Relaxed structures from a DFT study of a regular O atom near the interface of GeO2 on Ge(001)

They can include metastable forms and reference structures, such as a clean host or a free molecule. Learned potentials proposed many of the starting structures, and made any amorphous part.

A reaction's end (Ge124H7O63, charge +1), relaxed in HSE06:
194
Lattice="11.3532 0 0 0 11.3532 0 0.4811 -0.3806 28.5721" pbc="T T T"
O 5.012 4.843 0.142
H 4.335 9.301 0.081
O 5.807 0.559 0.578
O 8.578 8.244 0.818
O 3.159 2.835 0.859
H 11.161 5.439 1.051
Ge 7.207 1.365 1.326
Ge 2.03 7.437 1.304
Ge 9.764 9.481 1.327
Ge 1.967 1.66 1.458
Ge 4.279 4.035 1.531
Ge 10.187 4.369 1.544
Ge 3.858 9.175 1.511
Ge 7.451 7.12 1.666
Ge 0.189 8.398 2.67
Ge 3.042 11.184 2.724
Ge 8.602 11.194 2.663
Ge 0.175 2.753 2.769
Ge 5.909 2.784 2.842
Ge 2.941 5.639 2.762
Ge 5.733 8.357 2.872
Ge 8.736 5.598 3.034
Ge 10.066 1.265 4.099
Ge 4.482 1.258 4.171
Ge 1.547 4.201 4.204
Ge 1.515 9.88 4.16
Ge 7.183 9.864 4.181
Ge 7.254 4.168 4.324
Ge 4.391 6.912 4.289
Ge 10.211 7.048 4.276
Ge 3.016 2.73 5.54
Ge 8.705 2.691 5.607
Ge 2.954 8.426 5.587
Ge 8.671 8.461 5.575
Ge 0.104 11.257 5.6
Ge 5.807 5.545 5.718
Ge 0.196 5.587 5.693
Ge 5.848 11.258 5.668
Ge 1.563 1.339 6.971
Ge 10.096 4.141 7.036
Ge 7.264 7.029 7.013
Ge 4.394 9.824 7.022
Ge 7.281 1.312 7.064
Ge 4.388 4.104 7.073
Ge 1.601 7.009 7.08
Ge 10.059 9.849 7.052
Ge 2.969 -0.088 8.395
Ge 0.176 2.738 8.443
Ge 8.662 5.585 8.41
Ge 5.832 8.419 8.443
Ge 8.67 -0.098 8.5
Ge 5.842 2.715 8.466
Ge 3.003 5.568 8.486
Ge 11.489 8.414 8.451
Ge 4.385 1.301 9.843
Ge 7.255 4.183 9.839
Ge 1.579 9.841 9.829
Ge 10.119 1.326 9.881
Ge 1.569 4.149 9.898
Ge 4.44 6.992 9.883
Ge 10.062 6.983 9.861
Ge 7.228 9.829 9.897
Ge 8.697 2.796 11.241
Ge 5.761 -0.116 11.277
Ge 11.541 -0.12 11.27
Ge 3.013 2.725 11.296
Ge 5.841 5.555 11.294
Ge 11.481 5.579 11.284
Ge 3.006 8.444 11.255
Ge 8.649 8.391 11.3
Ge 7.189 1.399 12.555
Ge 1.573 7.025 12.641
Ge 1.621 1.262 12.704
Ge 4.414 4.16 12.731
Ge 10.092 4.167 12.739
Ge 7.223 6.97 12.732
Ge 10.116 9.817 12.671
Ge 4.368 9.836 12.764
Ge 8.604 -0.038 13.868
Ge 5.842 2.715 14.126
Ge 11.578 2.702 14.064
Ge 2.949 5.607 14.074
Ge 5.763 8.37 14.144
Ge 11.56 8.41 14.134
Ge 8.669 5.598 14.165
Ge 2.986 -0.1 14.261
Ge 10.046 1.273 15.326
Ge 7.289 9.873 15.306
Ge 1.621 4.124 15.49
Ge 4.51 1.274 15.637
Ge 7.23 4.16 15.559
Ge 4.249 7.022 15.606
Ge 10.174 6.964 15.561
Ge 1.571 9.79 15.73
Ge 9.118 8.92 16.567
Ge 10.838 10.743 16.64
Ge 8.95 2.901 16.761
Ge 6.01 -0.208 16.896
Ge 3.325 3.029 16.903
Ge 11.356 5.279 16.887
Ge 5.613 5.451 16.858
O 10.091 4.113 17.293
Ge 2.95 8.407 17.278
O 4.474 4.25 17.507
H 6.893 0.646 17.806
O 6.422 6.392 18.131
H 0.588 5.653 18.23
O 8.424 8.895 18.207
O 10.546 0.159 18.44
H 9.84 0.876 18.447
O 8.705 2.063 18.364
O 2.527 2.414 18.359
Ge 4.71 9.712 18.378
O 2.081 7.496 18.603
O 10.659 7.506 19.337
O 3.943 11.027 19.268
O 6.794 3.786 19.488
O 0.943 9.801 19.546
O 5.513 8.687 19.587
Ge 6.346 7.164 19.697
Ge 9.166 8.361 19.685
Ge 8.306 2.962 19.838
Ge 0.922 8.054 19.788
Ge 2.621 2.888 20.034
Ge 10.96 10.773 20.06
O 9.646 3.989 20.206
O 3.898 4.041 20.253
O 1.131 3.69 20.409
O 7.94 7.396 20.413
Ge 5.553 4.322 20.642
O 9.632 9.796 20.604
O 5.631 6.047 20.837
Ge 3.984 0.187 20.921
O 11.426 0.746 21.018
O 2.847 1.494 21.048
O 8.079 1.821 21.129
O 5.607 0.7 21.291
Ge 11.01 3.927 21.292
O 1.18 7.776 21.486
O 11 5.508 21.949
O 3.538 10.185 21.901
Ge 6.612 1.865 22.095
O 5.979 3.493 22.115
O 10.739 2.821 22.603
O 5.687 8.348 22.581
Ge 11.254 1.167 22.723
Ge 0.443 6.799 22.763
Ge 4.455 9.458 23.189
O 10.085 0.066 23.322
O 3.439 2.898 23.636
O 10.438 7.548 23.603
O 1.339 1.043 23.685
O 7.001 1.504 23.73
O 7.72 6.397 23.717
O 1.742 6.287 23.805
Ge 6.132 7.14 23.795
H 3.964 3.6 24.032
O 4.687 6.118 23.989
O 3.272 8.611 24.143
O 5.078 10.806 24.099
Ge 2.154 2.276 24.625
Ge 9.248 6.713 24.614
Ge 3.201 6.919 24.557
O 7.955 10.365 24.633
Ge 6.585 0.089 24.654
O 1.026 3.559 24.938
Ge 9.539 -0.275 24.957
O 10.084 5.25 25.081
O 6.062 8.221 25.174
O 10.49 9.78 25.59
H 9.501 0.961 25.831
O 2.852 1.53 26.031
Ge 11.242 4.315 26.004
O 8.741 7.613 26.032
O 6.414 0.661 26.29
O 3.065 6.648 26.273
Ge 7.106 8.007 26.54
O 1.692 10.247 26.469
O 10.368 3.022 26.799
O 0.51 7.76 26.925
Ge 11.554 9.465 26.91
Ge 2.676 0.172 27.094
O 0.821 5.131 27.242
O 6.405 6.607 27.291
Ge 1.744 6.623 27.447
O 6.907 9.453 27.492
O 4.205 10.77 27.468
Ge 5.941 10.931 27.563
O 8.118 4.353 27.684
Ge 9.358 3.232 28.228
O 10.841 9.916 28.442
O 1.8 0.671 28.515
Ge 6.949 5.416 28.452
O 8.617 1.665 28.554
